Computed values

According to GGA-PBEsol, LiAg$_4$Cl$_5$ (I4/m) has a hole mass (harmonic mean over directions) of 1.109 m_e, a shear modulus (Hill average) of 9.22 GPa, a Young's modulus (Hill average) of 26.07 GPa, an elastic constant C11 of 65.92 GPa and an elastic constant C12 of 42.99 GPa.
According to r²SCAN, CsPbBr$_2$Cl (Cmc2$_1$) has a hole mass (harmonic mean over directions) of 0.616 m_e, a highest zone-centre vibration of the computed cell of 159.0 cm⁻¹ and an energy of mixing from CsPbBr3 and CsPbCl3 in the Cmcm structure of 5.252 meV/atom.
According to rVV10, LaHBr$_2$ (R3m) has a hole mass (harmonic mean over directions) of 2.906 m_e, a shear modulus (Hill average) of 15.91 GPa, a Young's modulus (Hill average) of 40.03 GPa, an elastic constant C11 of 80.44 GPa and an elastic constant C12 of 20.88 GPa.
At the TASK level, Al$_3$P$_2$N (P$\bar{4}$m2) (remark: doubtful) shows a hole mass (harmonic mean over directions) of 0.565 m_e.
According to r²SCAN, Cd$_4$S$_2$SeTe (Cm) has a hole mass (harmonic mean over directions) of 0.336 m_e, a shear modulus (Hill average) of 15.10 GPa, a Young's modulus (Hill average) of 41.23 GPa, a Poisson's ratio (Hill average) of 0.365 and a longitudinal speed of sound in a polycrystal of 3.685 km/s.
According to GLLB-SC, SnTiF6 (Fm-3m) has a hole mass (harmonic mean over directions) of 0.744 m_e.
At the HSE06+D3(BJ) level, YBi3S4Se2 (Pm) shows a hole mass (harmonic mean over directions) of 0.397 m_e, a shear modulus (Hill average) of 24.16 GPa, a Young's modulus (Hill average) of 60.82 GPa, a highest zone-centre vibration of the computed cell of 277.6 cm⁻¹, an energy of mixing from Bi2S2Se and Y2S2Se in the R-3m structure of -0.270 meV/atom and a Poisson's ratio (Hill average) of 0.259.
According to LDA, Ba$_2$AlTaO$_6$ (barium aluminum tantalate) (Fm$\bar{3}$m) has a hole mass (harmonic mean over directions) of 1.144 m_e.
According to PBEsol+D3(BJ), Sn2TeS6 (P-31m) (remark: doubtful: the gap is so narrow that the bands may be inverted) has a hole mass (harmonic mean over directions) of 0.411 m_e.
At the GGA-PBEsol level, CdZn$_3$Se$_3$Te (Pmm2) shows a hole mass (harmonic mean over directions) of 0.185 m_e, a shear modulus (Hill average) of 23.30 GPa, a Young's modulus (Hill average) of 61.57 GPa, a Poisson's ratio (Hill average) of 0.321 and a longitudinal speed of sound in a polycrystal of 3.986 km/s.
At the r²SCAN level, YIn$_2$BiSeS$_3$ (Pm) shows a hole mass (harmonic mean over directions) of 0.492 m_e.
At the mBEEF level, RbMgAgTe$_2$ (I$\bar{4}$m2) (remark: doubtful) shows a hole mass (harmonic mean over directions) of 0.880 m_e.
At the r²SCAN+rVV10 level, LuInAl2O6 (P-3m1) shows a hole mass (harmonic mean over directions) of 1.837 m_e.
According to TASK, KNa2Cu3P2 (R-3m) has a hole mass (harmonic mean over directions) of 0.357 m_e.
According to r²SCAN, AgBGeO4 (I-4) (remark: doubtful) has a hole mass (harmonic mean over directions) of 2.163 m_e.
According to GLLB-SC, Hf$_2$ZrS$_3$Se$_3$ (P3m1) has a hole mass (harmonic mean over directions) of 0.305 m_e.
At the r²SCAN level, Na$_2$ZnSiS$_2$Se$_2$ (Fmm2) (remark: doubtful) shows a hole mass (harmonic mean over directions) of 0.947 m_e.
According to r²SCAN+rVV10, MgCdZnO3 (R3m) has a hole mass (harmonic mean over directions) of 0.808 m_e.
According to r²SCAN, In$_2$Ga$_2$AlAs$_2$Sb$_3$ (Cm) has a hole mass (harmonic mean over directions) of 0.082 m_e, a highest zone-centre vibration of the computed cell of 322.4 cm⁻¹ and an energy of mixing from Ga4AlAs2Sb3 and In4AlAs2Sb3 in the Cm structure of 4.529 meV/atom.
At the TM level, AgAuAl2S4 (I-4) (remark: doubtful) shows a hole mass (harmonic mean over directions) of 1.265 m_e.
At the TASK level, SiBiTe$_3$ (P$\bar{3}$1m) shows a hole mass (harmonic mean over directions) of 0.961 m_e.
At the LDA level, BeHgZn2S4 (R3m) shows a hole mass (harmonic mean over directions) of 0.422 m_e.
At the r²SCAN level, RbHgAuS2 (Cmme) shows a hole mass (harmonic mean over directions) of 0.757 m_e.
At the r²SCAN+D3(BJ) level, AgN2Te (P-1, triclinic) (remark: doubtful) shows a hole mass (harmonic mean over directions) of 0.677 m_e.